Calculated properties

| crystal | space group | case | theory | remark | result |
|---|---|---|---|---|---|
| 180° DW on (010) in o-Hf₀.₉₂₉Ti₀.₀₇₁O₂ (Pca21) | - | tetragonal distortion pattern reversed across the wall, polar layers aligned, Pbca-like at the wall, single random configuration of 168 sites | HSE06 on r2SCAN+rVV10 geometries | not checked against measurements | domain wall energy density -12 mJ/m² |
| B1 MgO | - | oxygen-site fluorine next to magnesium-site titanium (F_O–Ti_Mg), charge +1, spin 1, about C4v symmetry, nucleus: Ti with 5 O at 2.13 to 2.16 Å and 1 F at 2.24 Å, part of the defect and with the most spin | r2SCAN on HSE06 geometries | not checked against measurements | nuclear quadrupole coupling constant C_Q of ⁴⁷Ti -11.9 MHz |
| atomic F overlayer on Al/Cu-terminated η2-CuAl(001) (b < c < a setting) | - | supercell area of 1.23 nm² | r2SCAN+rVV10//rev-vdW-DF2 | not checked against measurements; the surface itself rearranges; at best metastable in rev-vdW-DF2; may be far too high, as forms that rebuild the surface were set aside | average formation energy per adsorbed species at 10.6 per square nanometre, relative to F₂ in the gas phase -4.53 eV; average formation energy per adsorbed species at 13.0 per square nanometre, relative to F₂ in the gas phase -4.44 eV |
| baddeleyite-type HfO₂ | - | hafnium-site indium next to hafnium-site lutetium (In_Hf–Lu_Hf), total spin moment of 1 μB in the -1 charge state and 0 μB in the -2 charge state, with a metastable structure in the -1 charge state | r²SCAN | one charge is never the lowest (negative U); the pair isn't bound at some charges; depends on the cell's size; the host also self-traps holes; from an extrapolated curve; such barriers missed their lab check, and real ones can be far lower | ΔE_b for hole capture, q = -2 (classical, from potential energy curves along the configuration coordinate) 0.00 eV; Marcus hole-capture barrier, q = -2 0.00 eV |
| bare Pt(111) | - | surface Pt atom (bonded to 9 Pt, and to Si of the adsorbate; 0.1 Å above the adsorbate-free surface's top heavy atom) beside the adsorbed product of the step SiH4 → SiH3* + H*, coverage 0.94 per nm² | PBEsol ΔSCF on r2SCAN+rVV10 geometries | its lab check passed, but had no case like this; the program warned about the relaxation's electronic state; the product may have lower forms | BE(Pt 4f7/2) relative to the Fermi edge with single-line experimental calibration 71.37 eV; binding energy offset of the platinum 4f7/2 photoemission peak from the substrate's own peak 0.30 eV |
| indium zinc oxide (amorphous, 1 In per 2 Zn) | - | O atom (neighbours Zn at 1.97 Å (which has 4 O), Zn at 1.99 Å (4 O), Zn at 2.09 Å (4 O), In at 2.16 Å (5 O)), sample 4, generated by quenching, no defect introduced | r²SCAN | not checked against measurements; a learned potential made the glass | initial-state O 1s binding energy relative to the average for oxygen in the defect-free film 0.16 eV |
| SiBr₂CH₃ on the Mo/Si-terminated (110) surface of tetragonal MoSi₂ | - | - | optB88-vdW//rev-vdW-DF2 | the same calculation in rev-vdW-DF2 missed its lab check | formation energy relative to CH₄(g), SiH₄(g), HBr(g) and H₂(g) -3.39 eV |
| dissociation of Mo(C₆H₆)₂* into Mo(C₆H₆)* and C₆H₆* on Mo/N-terminated β-Mo₂N(001) | - | - | harmonic transition-state theory on RPBE//rev-vdW-DF2 | an adsorbed state has a lower form, perhaps behind a barrier; the path may rise further; a lower path, on which other bonds change too, may exist; only an estimate, as no saddle converged; the reactant is unbound in this method, so this means little | log10 of the forward rate constant in s⁻¹ at 200 °C 0.1; log10 of the forward rate constant in s⁻¹ at 300 °C 2.3; log10 of the forward rate constant in s⁻¹ at 400 °C 3.9 |
| W substituting for Cu in amorphous Cu₅₀Zr₅₀ | - | averaged over sites | PBEsol on r2SCAN geometries | the same calculation in r2SCAN missed its lab check; a learned potential made the glass; some hops differ from the host atom's; only 1 site gave a value; sites were chosen for an easy hop of the host's atom | ΔQ relative to Cu self-diffusion (ΔE_m − E_b, vacancy mechanism, E_b > 0 for attraction) -0.44 eV |
| bixbyite In₂O₃ | Ia3̄ | oxygen-site nitrogen next to a vacancy on the indium sublattice (N_O–V_In), charge 0, C1 symmetry, atom: the defect's N, with 1 O and 1 In as neighbours | r²SCAN | - | highest local vibrational mode (LVM) frequency with only this atom allowed to move 1081 1/cm; second-highest vibrational wavenumber from the single-atom partial Hessian (all other atoms frozen) 255 1/cm; lowest vibrational wavenumber from the single-atom partial Hessian (all other atoms frozen) 234 1/cm |
| Hf(CH3O)(MeCp)(CH3) adsorbed on Hf/N-terminated HfN(100) | - | - | rev-vdW-DF2 | - | longest C-C bond length in the adsorbate 1.50 Å; intra-adsorbate Hf–O bond length 2.11 Å; intra-adsorbate C–O bond length 1.42 Å |
| amorphous ZrO₂ film on amorphous Al₂O₃ | - | Zr atom (bonded to 4 O at 1.94 to 2.01 Å; 2.4 Å from the defect's centre; 1.1 Å into the amorphous ZrO2 from the interface) at an O vacancy (charge +2; 1.1 Å into the amorphous Al2O3 from the interface) in a stack | HSE | one small model of the interface | ground-state intrinsic atomic orbital (IAO) charge on the zirconium atom 1.66 e |